Computed values

formula  system  method  remark  result
step Al(CH₃)₂Cl₂* → Al(CH₃)Cl₂* + CH₃* on the θ phase of CuAl₂, (101) facet, Al/Cu-terminated  -  RPBE//rev-vdW-DF2  this method puts whole depositions too far uphill  reaction energy relative to isolated adsorbed species, without coadsorbate interactions -0.24 eV
aqueous conversion of [Fe(C6H6NO6)(H2O)2] (distorted octahedral, sextet, ligand bound by 1 amine N and 3 carboxyl O) to [Fe(C6H6NO6)(H2O)3] (capped octahedral, sextet, ligand bound by 1 amine N and 3 carboxyl O)  balanced by liquid water; ligand, in any protonation state: nitrilotriacetate  PBE0-D3(BJ)/SMD//B3LYP-D4 with no outer waters  not checked against measurements  standard free energy change ΔG° at 25 °C 13.6 kJ mol⁻¹